First-principles data

When CdMg₃S₂Se₂ in Cmm2, no. 35 is calculated with AM05, the calculated band gap is 2.3 eV. When MoS2 in R-3m is calculated with r2SCAN+rVV10, the calculated band gap is 0.0 eV. We ran HSEsol on GaIn₂PAs₂ in P3m1, no. 156 and found that its calculated band gap is 0.7 eV. We ran GGA-PBE on C₅Si₇ in Cm, no. 8 and found that its calculated band gap is 0.0 eV.